{"compound": "wurtzite-structure (B4) CoO(0001) with 5.7 bridging OH per nm², standing in for the native oxide of cobalt", "system": "reaction HfCl4 → HfCl3* + Cl* at a full inhibitor layer of acetylacetone (enol) (bound by Hacac + OH* → C5H7O2* + H2O; 2.8 per nm²), less one molecule per cell,, 1.40 nm² cell", "method": "r2SCAN+rVV10", "remark": "an unconfirmed saddle", "Cl–Co distance between the reacting atoms in the transition state [angstrom]": 2.31}